Simulation summary

Q: What does linear response in r²SCAN give for Cu2ZrGa [P63/mmc]?
A: The electron-phonon coupling λ is 0.44.

Q: What does linear response in r²SCAN give for Ag3Al [R3]?
A: The electron-phonon coupling λ is 0.17.

Task: estimate the linear response in r²SCAN result for YZr2N3 [P-3m1] (spin-orbit: if heavy).
Answer: electron-phonon coupling λ 0.63

Q: What does linear response in r²SCAN give for SrRh₂Ga₃ [Cmcm]?
A: The electron-phonon coupling λ is 0.37.

Q: What does linear response in PBEsol give for Ta2Al4C5 [R-3m]?
A: The electron-phonon coupling λ is 0.61.

Q: What does linear response in r²SCAN give for CaCu6In6 [Immm]?
A: The electron-phonon coupling λ is 0.31.

Q: What does linear response in r²SCAN give for Ti6ON [P-31c]?
A: The electron-phonon coupling λ is 0.27.

Task: estimate the linear response in r²SCAN result for La₂SbO [P4/nmm].
Answer: electron-phonon coupling λ 0.44